Calculations on Ag3Ir(CN)6 (space group Cm) with r²SCAN yield a formation energy of 0.3 eV/atom. With GGA-PBEsol, we obtain for the Li-Pt-Cd compound LiPt3Cd2 (space group P4/mmm) a formation energy of -0.3 eV/atom. With r²SCAN, we obtain for Li3PdAl (space group R-3m) a formation energy of -0.4 eV/atom. With r²SCAN, we obtain for the Zr-Mo-Tc compound ZrMo4Tc4 (space group I4/mmm) a formation energy of 0.0 eV/atom.